Simulation summary

Within r2SCAN, orthorhombic scandium disilicide (space group Cmcm) is found to have a width of the energy range where the principal components of Re ε differ in sign of 0.00 eV and an average interband ε₂ between 800 and 2500 nm of 28.

Within r2SCAN shifted to the HSE06 gap, orthorhombic CsNaLiH3 (space group Cmcm) is found to have an index of refraction along a at a wavelength of 589 nm of 1.81, a nb(589 nm) of 1.81 and a refractive index nc at 589 nm of 1.82.

Within r2SCAN, cubic NbRhIrZn (space group F-43m) is found to have a theoretical band gap of 0.00 eV.

Within r2SCAN+U, tetragonal Rb2FeSbF6 (space group I4/mmm) is found to have an EFG Vzz (Sb) of -73.8 ×10²¹ V/m², an asymmetry parameter of the electric field gradient at Sb of 0.01, a Sb NQCC (absolute value) of 968 MHz and a maximum antimony nuclear quadrupole resonance (NQR) frequency of 291 MHz.

Within r2SCAN, TaPt4Zn3 (space group P4/mmm) is found to have a ρλ along the worst axis of 12.5 ×10⁻¹⁶ Ω m².

Within r2SCAN, orthorhombic Nb6SnSb (space group Amm2) is found to have a real part of the dielectric function at 633 nm of 2.2 and an imaginary part of the relative permittivity at 633 nm of 25.

rhombohedral ZrNi9In2 (space group R-3m) was studied in r2SCAN, where its n(In 5p) per atom summed over filled states equals 2.4 and its centroid of the occupied In 5p PDOS (EF = 0) equals -4.32 eV.

tetragonal MgTi4Ir5 (space group P4/mmm) was studied in r2SCAN, where its average atomic basin volume of magnesium from Bader analysis equals 5.1 Å³, its average atomic basin volume of titanium from Bader analysis equals 8.7 Å³ and its average atomic basin volume of iridium from Bader analysis equals 21.8 Å³.

Within r2SCAN, monoclinic Ca2Cu(PO4)2 (space group C2/m) is found to have a me* (DOS) of 9.5 mₑ, an effective density of states in the conduction band at 300 K of 7.3e+20 cm^-3, a gap to the next-higher conduction band in the same spin channel of 3.02 eV, a hole eff. mass of 7.5 mₑ, a hole DOS effective mass of 8.3 mₑ and a hole effective density of states (Nv) at 300 K of 6e+20 cm^-3.

Within r2SCAN, monoclinic NaTlBe2F6 (space group C2/c) is found to have an effective mass of electrons of 0.82 mₑ.

Within r2SCAN+U, monoclinic Na2ZnFe(PO4)2 (space group P21/c) is found to have a Zn NQCC (absolute value) of 25.0 MHz, a maximum zinc nuclear quadrupole resonance (NQR) frequency of 6.71 MHz, an EFG Vzz (Fe) of 11.9 ×10²¹ V/m², an asymmetry parameter of the electric field gradient at Fe of 0.47, an EFG Vzz (P) of -0.89 ×10²¹ V/m² and an asymmetry parameter of the electric field gradient at P of 0.16.

Tm6FeSb2 (space group P-62m) was studied in r2SCAN+rVV10, where its CIE 1976 lightness equals 71, its a* equals 0.00, its b* equals 3 and its chroma C* equals 3.